First-principles data

Q: What does r²SCAN+rVV10 give for the reaction benzotriazole → C6H4N3* + H* (by N-H scission) on pristine Ru(0001) (1.01 nm² cell) (remark: this method missed its lab check on barriers)?
A: The activation barrier (from the adsorbed state) is 0.69 eV and the transition-state energy (relative to the separated reactants) is -2.46 eV.